Simulation summary

According to RPA, on RPBE's structures, SrRh4As3 (001) [P4/mmm] has an E_ads^RPA(CO) of -0.20 eV.
According to r²SCAN, against HSE06's band edges, interstitial Ni in BeCdGe2As4 [I-4] has a depth of the donor charge transition level from the CBM of 0.83 eV and an ionisation energy of the defect's deepest level with respect to the closer band edge of 0.19 eV.